First-principles data

r2SCAN gives HfTi2MoO8 (No. 44) a magnetic moment of 0.17 μB per atom.

RPBE gives LiLaTi2O6 (No. 121) a theoretical band gap of 2.01 eV.

r2SCAN+D3(BJ) predicts that Al4PN3 (No. 215) has a volume of 12.4 Å³ per atom.

SevenNet-0 (machine-learned potential) predicts that SnTiO2S (P4/mmm) has an elastic constant C44 of 34.42 GPa, a Poisson's ratio (Hill average) of 0.270, a longitudinal speed of sound in a polycrystal of 6.267 km/s, a transverse speed of sound in a polycrystal of 3.518 km/s and an elastic Debye temperature of 472.9 K.

PBE gives PbSb2O6-type SrSb2O6 (P-31m) (-3.6% biaxial strain in the (0001) plane, other dimensions held) a lowest optical phonon at the zone centre (negative if imaginary) of 138.1 cm⁻¹, a mean electronic relative permittivity of 3.384, a long-wavelength refractive index (mean over directions) of 1.840 and a birefringence (extraordinary less ordinary index) of -0.142.

MACE-MPA-0 (machine-learned potential) gives AuInI4 (R-3m) (remark: doubtful: it includes the strain energy of another functional's geometry) a formation energy of -0.33 eV per atom.

PET-OMat-S+D3(BJ) (machine-learned potential) predicts that HfZrSe4 (P-3m1) (+2.25% biaxial strain in the (0001) plane, other dimensions held) (remark: without LO-TO splitting) has a highest zone-center phonon of 250 cm⁻¹.

PBE predicts that CuAu-ordered GaP0.5As0.5 (No. 115) ((001) in-plane biaxial strain of +1.6%) has a strain normal to the (001) plane of -1.348 %.

PBEsol predicts that PtMn2 (No. 71) (remark: not the ground state) has a theoretical band gap of 0.00 eV.

PBEsol gives AuNi3In2 (P-6m2) a formation energy of 0.03 eV per atom.

rev-vdW-DF2 gives InGaPI (No. 99) a lattice constant a of 3.651 Å, a lattice constant c of 8.140 Å, a density of 5.241 g/cm³ and a mean distance to the nearest neighbour of 2.830 Å.

PW91 gives LiBS2 (No. 160) a volume of 15.3 Å³ per atom.

PET-OMat-S (machine-learned potential) gives Cr4ZrMo3N8 (Cm) (-3.6% uniaxial strain along [010]) an energy relative to the unstrained cell of 14.31 meV/atom and a uniaxial stress, positive in tension of -13.97 GPa.

LDA predicts that In3Al3PSb5 (No. 156) has a theoretical band gap of 0.00 eV.

PBE+D2 gives GaAlO3 (No. 8) ((001) in-plane biaxial strain of +2.25%) (remark: doubtful) a hole mass (harmonic mean over directions) of 5.003 m_e.

LDA predicts that VReSTe3 (No. 156) (P = 3 GPa) has a density of states within about 0.2 eV of the Fermi level of 0.899 states/eV per atom.